Simulation summary

Crystal & Space group & Case & Method & Result \\
\hline
YAlO3 & R-3c & on the lattice of YCrO3 & PBE & mean distance to the nearest neighbour 2.024 Å; mean distance from the Al site to its 6 nearest neighbours 1.960 Å \\
CoFeNi$_{2}$ & Pmm2, orthorhombic & +1% uniaxial strain along [001], other dimensions held & PBE & mean distance to the nearest neighbour 2.490 Å; shortest distance from Ni to its first shell of neighbours 2.477 Å; longest distance from Ni to its first shell of neighbours 2.620 Å \\
Bi$_{8}$Te$_{9}$ & R$\bar{3}$m, rhombohedral & +2% biaxial strain in the (0001) plane, other dimensions held & r2SCAN+D3(BJ) & mean distance to the nearest neighbour 3.118 Å; shortest distance from Te to its first shell of neighbours 3.082 Å; longest distance from Te to its first shell of neighbours 3.295 Å \\
wurtzite zinc(II) oxide & - & +3.6% shear strain between [0001] and [11-20] & PBE & mean distance to the nearest neighbour 2.002 Å; shortest distance from O to its first shell of neighbours 2.002 Å; longest distance from O to its first shell of neighbours 2.012 Å \\